First-principles data

Task: estimate the transition-state theory on rev-vdW-DF2//r2SCAN+rVV10 result for the etch step (*CH2)SiF2(CH3) + HCl(g) → *CH3 + SiClF2(CH3)(g) (HCl breaking the last Si-C back bond) on α-cristobalite SiO2(101) with 4.9 single silanols per nm² (1.63 nm² cell) (remark: r2SCAN+rVV10 missed its lab check on barriers).
Answer: log10 of the forward rate per vacant site (s⁻¹) from the gas at a reactant partial pressure of 1 Torr and 25 °C -20.7, log10 of the forward rate per vacant site (s⁻¹) from the gas at a reactant partial pressure of 1 Torr and 250 °C -10.8, log10 of the forward rate per vacant site (s⁻¹) from the gas at a reactant partial pressure of 1 Torr and 600 °C -5.4, common logarithm of the rate coefficient in s⁻¹ for crossing the barrier from the adsorbed state at 25 °C -17.6, common logarithm of the rate coefficient in s⁻¹ for crossing the barrier from the adsorbed state at 250 °C -4.8 and common logarithm of the rate coefficient in s⁻¹ for crossing the barrier from the adsorbed state at 600 °C 1.9

Task: estimate the transition-state theory on RPBE//r2SCAN+rVV10 result for the etch step H2O2(g) → H2O (near the surface, with no covalent bond to it) + O (on its neighbour Si and the site's own Si), with the surface's Si-Si (the named bond) parted (the first reaction of H2O2 near the Si-Si back bond of (*Si)2Si(OH)2; once the site has reacted with 1 H2O) on Si(111), with one H on each top Si atom (1.15 nm² cell) (remark: r2SCAN+rVV10 missed its lab check on barriers; another bond may react more easily).
Answer: base-10 logarithm of the forward rate per unoccupied site in s⁻¹, from the gas at 1 Torr, 25 °C -11.4, base-10 logarithm of the forward rate per unoccupied site in s⁻¹, from the gas at 1 Torr, 250 °C -6.1, base-10 logarithm of the forward rate per unoccupied site in s⁻¹, from the gas at 1 Torr, 600 °C -3.1 and log10 of the unimolecular rate constant in s⁻¹ at 25 °C, adsorbed state to transition state -2.9

Q: What does transition-state theory on HSE06-D3(BJ)//r2SCAN+rVV10 give for the reaction SiH3Cl(g) → SiH2Cl* + H* (dissociative adsorption) at neighbouring atoms of two dimers in one row (bare Ge and bare Ge) on clean Si(001)-2×1 (2.36 nm² cell) (remark: r2SCAN+rVV10 missed its lab check on barriers; a state with two lone dangling bonds may have a lower, spin-polarized form)?
A: The log10 of the rate in s⁻¹ per unoccupied site for gas-phase reactant at 1 Torr crossing the barrier at 400 °C is 1.1, the log10 of the rate in s⁻¹ per unoccupied site for gas-phase reactant at 1 Torr crossing the barrier at 600 °C is 1.3, the log10 of the rate in s⁻¹ per unoccupied site for gas-phase reactant at 1 Torr crossing the barrier at 800 °C is 1.4, the log10 of the rate in s⁻¹ per unoccupied site for gas-phase reactant at 1 Torr crossing the barrier at 1000 °C is 1.6, the log10 of the rate coefficient in s⁻¹ for crossing the barrier out of the adsorbed state at 400 °C is 7.6 and the log10 of the rate coefficient in s⁻¹ for crossing the barrier out of the adsorbed state at 600 °C is 8.5.